Simulation summary

Calculations on Sn substituting for Pt in A15 Cr3Pt (space group Pm-3n) (12.5% Sn) with r2SCAN yield a lattice constant a of 4.654 Å, an average nearest-neighbor distance at the 12-coordinate dopant site of 2.661 Å and a relative change in volume per atom of 1.137 %.

With HSE06, we obtain for rorisite (CaFCl) (space group P4/nmm) a lattice constant a of 3.883 Å and a cell parameter along the c axis of 6.921 Å. Experiment gives it a = 3.894, c = 6.818 Å (PbFCl type, single crystal, X-ray diffraction).

Calculations on Ga2Al3P5 (space group Cm) with r2SCAN yield a lattice constant a of 6.694 Å, a b-axis lattice constant of 3.865 Å and a cell parameter along the c axis of 15.92 Å.

With r2SCAN, we obtain for Ta4NbC4 (space group I4/m) a lattice constant a of 6.993 Å, a cell parameter along the c axis of 4.475 Å, a crystallographic density D_x of 13.12 g cm⁻³, an avg. NN distance r_NN of 2.139 Å and a minimum atomic pair distance r_min of 2.128 Å.

With r2SCAN, we obtain for MgZn2Se3 (space group I-4m2) a lattice constant a of 4.066 Å and a cell parameter along the c axis of 17.34 Å.

Calculations on ZrPt2S6 (space group C2/m) with HSE06+D3 yield a lattice constant a of 13.39 Å, a b-axis lattice constant of 3.566 Å, a cell parameter along the c axis of 7.966 Å, a crystallographic density D_x of 6.118 g cm⁻³, an avg. NN distance r_NN of 2.397 Å and a lattice parameter β (conventional cell) of 106.0 °.

With r2SCAN, we obtain for a Hg atom occupying a Ga lattice site (HgGa) (12-fold site) in Ca3Zn2Ga9 (space group C2/m) (1 of 18 replaced) a lattice constant a of 13.50 Å, a b-axis lattice constant of 9.800 Å, a cell parameter along the c axis of 4.296 Å, an average nearest-neighbor distance at the 12-coordinate dopant site of 3.049 Å and a relative change in volume per atom of 1.071 %.

Calculations on Y6RuGa2 (space group P-62m) with r2SCAN yield a lattice constant a of 7.823 Å, a cell parameter along the c axis of 4.358 Å, a crystallographic density D_x of 5.564 g cm⁻³, an avg. NN distance r_NN of 3.034 Å and a minimum atomic pair distance r_min of 2.922 Å.

Calculations on a Cl atom occupying a Se lattice site (ClSe) (3-fold site) in Sb6Se4Te5 (space group C2/m) (1 of 12 replaced) with rVV10 yield a lattice constant a of 20.19 Å, a b-axis lattice constant of 4.326 Å, a cell parameter along the c axis of 14.05 Å, an average nearest-neighbor distance at the 3-coordinate dopant site of 3.048 Å and a relative change in volume per atom of 0.919 %.

Calculations on Pd substituting for Pt (next to 3 Ca, 3 In, 1 La and 4 Pt) in CaLaPt4In2 (space group P-6m2) (1 in 16) with r2SCAN yield a lattice constant a of 4.604 Å, a cell parameter along the c axis of 9.225 Å, an average nearest-neighbor distance at the 11-coordinate dopant site of 2.976 Å and a relative change in volume per atom of 0.063 %.

With r2SCAN, we obtain for Zr4CO (space group P2/m) a lattice constant a of 5.304 Å, a b-axis lattice constant of 3.314 Å and a cell parameter along the c axis of 5.697 Å.

Calculations on CaGe4O9 (space group C2) with HSE06 yield a lattice constant a of 7.219 Å, a b-axis lattice constant of 11.13 Å, a cell parameter along the c axis of 4.713 Å, a crystallographic density D_x of 4.634 g cm⁻³, an avg. NN distance r_NN of 1.799 Å and a lattice parameter β (conventional cell) of 116.1 °. Experiment gives CaGe4O9 (hexagonal) a density of 4.61 g/cm³.

With r2SCAN, we obtain for an As atom occupying a Te lattice site (AsTe) in KTlTe2 (space group I4/mcm) (1 of 16 replaced) a lattice constant a of 8.692 Å, a cell parameter along the c axis of 7.515 Å, an average nearest-neighbor distance at the 2-coordinate dopant site of 2.712 Å and a relative change in volume per atom of -0.899 %.

Calculations on Sr8Pd12Cu4SnSb15 (space group Imm2) with r2SCAN yield a lattice constant a of 9.264 Å, a b-axis lattice constant of 9.320 Å and a cell parameter along the c axis of 21.57 Å.

Calculations on FeNb2O6 (space group C2/m) with HSE06 yield a lattice constant a of 9.816 Å, a b-axis lattice constant of 3.767 Å, a cell parameter along the c axis of 6.641 Å, a crystallographic density D_x of 5.012 g cm⁻³, an avg. NN distance r_NN of 1.861 Å and a lattice parameter β (conventional cell) of 114.3 °.

With r2SCAN, we obtain for Ti substituting for Hf in Cs2Ag2HfSe4 (space group C222) (1 in 4) a lattice constant a of 6.321 Å, a b-axis lattice constant of 14.45 Å, a cell parameter along the c axis of 6.299 Å, an average nearest-neighbor distance at the 4-coordinate dopant site of 2.426 Å and a relative change in volume per atom of -0.767 %.

Calculations on Hf3VS4Se4 (space group Pm) with r2SCAN+D3(BJ) yield a lattice constant a of 5.923 Å, a b-axis lattice constant of 3.609 Å, a cell parameter along the c axis of 12.55 Å, a crystallographic density D_x of 6.378 g cm⁻³, an avg. NN distance r_NN of 2.524 Å and a lattice parameter β (conventional cell) of 90.00 °.

Calculations on a Br atom occupying an O lattice site (BrO) (site 4 of 4) in BaH2I2O7 (space group C2/c) (1 of 14 replaced) with PBEsol yield a lattice constant a of 14.00 Å, a b-axis lattice constant of 7.797 Å, a cell parameter along the c axis of 10.09 Å, an average distance from the impurity site to its closest neighbour of 2.378 Å and a relative change in volume per atom of 7.832 %.

Calculations on an As atom occupying an Al lattice site (AsAl) in L10 TiAl (12.5% As substitution) with r2SCAN yield a lattice constant a of 2.815 Å, a cell parameter along the c axis of 4.014 Å, an average nearest-neighbor distance at the 12-coordinate dopant site of 2.824 Å and a relative change in volume per atom of -0.928 %.

With HSE06, we obtain for Ce substituting for Zr in monoclinic ZrO2 (space group P21/c) (1 in 8) a lattice constant a of 5.208 Å, a b-axis lattice constant of 5.224 Å, a cell parameter along the c axis of 5.378 Å, an average nearest-neighbor distance at the 7-coordinate dopant site of 2.260 Å and a relative change in volume per atom of 2.769 %.

Calculations on an In atom occupying a Sr lattice site (InSr) in scheelite-type SrMoO4 (1 of 4 replaced) with r2SCAN yield a lattice constant a of 5.375 Å, a cell parameter along the c axis of 11.81 Å, an average nearest-neighbor distance at the 8-coordinate dopant site of 2.509 Å and a relative change in volume per atom of -3.111 %.

Calculations on Y substituting for Sc (6-fold site) in Sc7Cl12 (space group R-3) (1 in 14) with r2SCAN yield a lattice constant a of 12.90 Å, a cell parameter along the c axis of 8.898 Å, an average nearest-neighbor distance at the 6-coordinate dopant site of 2.671 Å and a relative change in volume per atom of 1.038 %.

Calculations on a F atom occupying an O lattice site (FO) (site 3 of 4) in BaSc2HfO6 (space group Pmc2_1) (4.17% F substitution) with r2SCAN yield a lattice constant a of 8.252 Å, a b-axis lattice constant of 5.413 Å, a cell parameter along the c axis of 5.688 Å, an average nearest-neighbor distance at the 2-coordinate dopant site of 2.332 Å and a relative change in volume per atom of 0.700 %.

Calculations on a Hg atom occupying an Au lattice site (HgAu) in blue gold (AuIn2) (1 of 8 replaced) with r2SCAN yield a lattice constant a of 6.605 Å, an average nearest-neighbor distance at the 8-coordinate dopant site of 2.940 Å and a relative change in volume per atom of 1.785 %.